Computed values

| compound | system | functional | remark | result |
|---|---|---|---|---|
| amorphous SiO2 with 4.1 OH per nm² | reaction O-H* + MoCl5 → O-MoCl4* + HCl at a full inhibitor layer of phenylphosphonic acid (bound by PhPO3H2 + OH* → PC6H6O3* + H2O; 3.4 per nm²), less one molecule per cell,, 1.45 nm² cell | HSE06-D3(BJ)//r2SCAN+rVV10 | not checked against measurements; from a constrained structure, not a true saddle; one patch of a glass that a learned potential made; the slab has a lower form | apparent activation energy relative to the separated reactants 0.43 eV; reaction barrier from the adsorbed state 2.35 eV; shift of the transition-state energy by the inhibitor, inhibited less uninhibited surface, each at its best site 0.94 eV |
| clean Ru(0001) surface | reaction [C4H11O3P]* + Ru(tmm)(CO)3 → [C4H11O3P]Ru(tmm)(CO)2* + CO (Ru(tmm)(CO)3 = tricarbonyl(trimethylenemethane)ruthenium) at a full inhibitor layer of butylphosphonic acid (bound by BuPO3H2 → PC4H10O3* + ½ H2; 5.7 per nm²), 1.57 nm² cell | optB88-vdW//r2SCAN+rVV10 | not checked against measurements; from a constrained structure, not a true saddle; the reference layer relaxed to a lower form | apparent activation energy relative to the separated reactants 6.08 eV; reaction barrier from the adsorbed state 6.60 eV |
| clean W(110) surface | reaction MoOCl4 → MoOCl3* + Cl* at a full inhibitor layer of butanal (bound by butanal → C4H7O* + ½ H2; 4.0 per nm²), 1.48 nm² cell | optB88-vdW//r2SCAN+rVV10 | not checked against measurements; the inhibitors move aside, over an unknown barrier; the top may be a constrained point on the way into the layer | apparent activation energy relative to the separated reactants -1.08 eV |
| a-Al2O3 with an OH site density of 7.2 sites/nm² | reaction O-H* + Ru(tmm)(CO)3 → O-Ru(CO)3(tmm·H)* (Ru(tmm)(CO)3 = tricarbonyl(trimethylenemethane)ruthenium) at a full inhibitor layer of (dimethylamino)trimethylsilane (bound by SiMe3(NMe2) + H* → SiC3H9* + C2H7N; 2.7 per nm²), 1.11 nm² cell | r2SCAN+rVV10 | not checked against measurements; one patch of a glass that a learned potential made; the slab has a lower form | apparent activation energy relative to the separated reactants 2.04 eV; reaction barrier from the adsorbed state 2.70 eV; shift of the transition-state energy by the inhibitor, inhibited less uninhibited surface, each at its best site 1.57 eV; reaction energy to the adsorbed products, relative to the separated reactants 1.14 eV |
| amorphous Si3N4, surface groups: 4.3 NH2/nm² + 4.3 NH/nm² | reaction [C2H3O2]* + Ru(EtCp)(NC4H4) → EtCp* + [C2H3O2]Ru(NC4H4) (Ru(EtCp)(NC4H4) = (ethylcyclopentadienyl)(pyrrolyl)ruthenium) at a full inhibitor layer of acetic acid (bound by AcOH + NH2* → C2H3O2* + NH3; 4.3 per nm²), 1.16 nm² cell | ωB97M-V//r2SCAN+rVV10 | not checked against measurements; from a constrained structure, not a true saddle; its edge-sharing tetrahedra may be unusually reactive; one patch of a glass that a learned potential made; the slab has a lower form | apparent activation energy relative to the separated reactants 4.65 eV; reaction barrier from the adsorbed state 5.64 eV |
| pristine (100) surface of TiN | reaction RuCp2 → C10H9Ru* + H* (by C-H scission, on the surface's metal atoms; RuCp2 = bis(cyclopentadienyl)ruthenium) at a full inhibitor layer of ethanol (bound by EtOH → C2H5O* + ½ H2; 6.7 per nm²), 1.78 nm² cell | rev-vdW-DF2//r2SCAN+rVV10 | not checked against measurements; from a constrained structure, not a true saddle | apparent activation energy relative to the separated reactants 2.96 eV; reaction barrier from the adsorbed state 3.37 eV; shift of the transition-state energy by the inhibitor, inhibited less uninhibited surface, each at its best site 2.13 eV |
| amorphous HfO2 with 6.7 OH per nm² | reaction O-H* + HfCl4 → O-HfCl3* + HCl at a full inhibitor layer of benzenethiol (bound by PhSH + OH* → C6H5S* + H2O; 4.2 per nm²), 1.19 nm² cell | r2SCAN+rVV10 | not checked against measurements; from a constrained structure, not a true saddle; one patch of a glass that a learned potential made; other bonds change too | apparent activation energy relative to the separated reactants 1.38 eV; reaction barrier from the adsorbed state 1.96 eV; shift of the transition-state energy by the inhibitor, inhibited less uninhibited surface, each at its best site 3.03 eV |